{"formula": "BGaMn", "sg": "C2/m", "xc": "r2SCAN", "average volume per atom [A^3/atom]": 12.1}
{"formula": "AgAl2CuS4", "sg": "I-4", "xc": "r2SCAN", "G [GPa]": 28, "Young's modulus E [GPa]": 76}
{"formula": "Au2F3Ta", "sg": "C2/c", "xc": "r2SCAN", "ΔH_f [eV/atom]": -2.04}
{"formula": "Si3W5", "sg": "I4/mcm", "xc": "r2SCAN", "G [GPa]": 137, "Young's modulus E [GPa]": 354}
{"formula": "Co3Fe5Ni2", "sg": "P4/mmm", "xc": "PBEsol+DMFT at 600 K with a fixed double counting, paramagnetic", "calculated paramagnetic-phase band gap from dynamical mean-field theory [eV]": 0.0, "largest single-axis instantaneous local moment from dynamical mean-field theory [μB]": 2.69, "largest PM-state long-lived site magnetic moment along one axis calculated with DMFT [μB]": 2.45}
{"formula": "MnNaNbO3", "sg": "P3m1", "xc": "r2SCAN+U", "calculated band gap [eV]": 1.12}
{"formula": "S2Te", "sg": "P2/c", "case": "(10-4)-oriented surface", "xc": "r2SCAN+D4", "surface formation energy [J/m2]": 0.17}
{"formula": "Li13Mn17O40", "sg": "P-1", "xc": "r2SCAN+U", "mass per unit volume [g/cm3]": 4.11, "energy above the lowest-energy combination of other phases [meV per atom]": 13}
{"formula": "Ga2MnO6Sr", "sg": "C2/c", "xc": "r2SCAN+U", "average volume per atom [A^3/atom]": 12.1}
{"formula": "FeMo3", "sg": "Pm-3n", "case": "(111)-oriented surface", "xc": "PBEsol", "surface formation energy [J/m2]": 3.21}
{"formula": "MnP5Sc3Ti", "sg": "P-6m2", "xc": "r2SCAN+rVV10", "mass per unit volume [g/cm3]": 3.80, "energy above the lowest-energy combination of other phases [meV per atom]": 34, "cohesive energy of the solid [eV/atom]": 5.25, "N(E_F) [per eV per atom]": 0.27}
{"formula": "Cd5F2H7MnO11", "sg": "P3m1", "xc": "G0W0 from HSE06", "lowest direct HSE06+G0W0 bandgap [eV]": 5.01, "E_g^dir − E_g (HSE06+G0W0) [eV]": 0.10}
{"formula": "B2FeMo2", "sg": "P-6m2", "xc": "r2SCAN", "ΔH_f [eV/atom]": -0.14}
{"formula": "Co2PdBi", "sg": "P3", "xc": "r2SCAN+rVV10", "remark": "the magnetic order is undecided", "largest atomic magnetic moment [μB]": 1.96, "magnetisation μ_0M [T]": 0.62, "absolute DOS spin polarization at E_F [%]": 35, "energy of the lowest non-ferromagnetic order relative to the ferromagnetic state [meV per magnetic atom]": 0.0}
{"formula": "As2Br2MgSn3", "sg": "R3m", "xc": "r2SCAN+rVV10", "mass per unit volume [g/cm3]": 5.36, "energy above the lowest-energy combination of other phases [meV per atom]": 153, "cohesive energy of the solid [eV/atom]": 3.20, "N(E_F) [per eV per atom]": 0.11}
{"formula": "AlB8", "sg": "R-3m", "xc": "r2SCAN", "average volume per atom [A^3/atom]": 7.3}
{"formula": "HfSe6SnW", "sg": "P1", "xc": "r2SCAN+rVV10", "calculated band gap [eV]": 0.00}
{"formula": "Sr2SnC3", "sg": "C2/m", "xc": "r2SCAN+rVV10", "average volume per atom [A^3/atom]": 22.2}
{"formula": "IrO4Y", "sg": "Pca2_1", "xc": "r2SCAN", "mass per unit volume [g/cm3]": 7.79, "cohesive energy of the solid [eV/atom]": 5.85}
{"formula": "Cd2Cu4Hf2Ni3Zn", "sg": "Cmc2_1", "xc": "r2SCAN+rVV10", "mass per unit volume [g/cm3]": 10.84, "cohesive energy of the solid [eV/atom]": 4.31, "N(E_F) [per eV per atom]": 0.596}
{"formula": "zavaritskite (BiOF)", "sg": "P4/nmm", "case": "(001) surface", "xc": "r2SCAN", "surface formation energy [J/m2]": 0.22}
{"formula": "V4Rh", "sg": "C2/m", "xc": "r2SCAN", "average volume per atom [A^3/atom]": 13.2}
{"formula": "CrGa2ScSe6", "sg": "P3m1", "xc": "r2SCAN+rVV10", "remark": "the magnetic order is undecided", "total magnetic moment per atom [μB per atom]": 0.30}
{"formula": "Mg2O4Si", "sg": "Pnma", "xc": "HSE06", "calculated band gap [eV]": 6.01, "lab value": "band gap = 8.7 eV (forsterite, 300 K, normal-incidence specular reflectance)"}